Calculated properties

An O atom (bonded to 1 In, 1 Ga and 1 Zn; 2.85 Å from the defect) at interstitial H (charge -1; as H on metal; nearest metals In at 1.8 Å, In at 1.9 Å, Zn at 2.8 Å, Zn at 3.0 Å and Zn at 3.3 Å) in low-density a-InGaZnO4 model with ρ = 5.24 g·cm⁻³ was studied in DFT-r2SCAN (remark: not checked against measurements; a learned potential made the glass; usually not the lowest form at this charge; includes a lasting rearrangement of the glass; without the cell's charged background, about 0.2 eV higher per unit of positive charge; with the core hole its sign may differ), where its initial-state oxygen 1s core-electron binding energy minus its mean value in the film without defects equals -0.50 eV and its O 1s binding energy shift in the initial-state approximation, relative to the same atom without the defect equals -0.12 eV.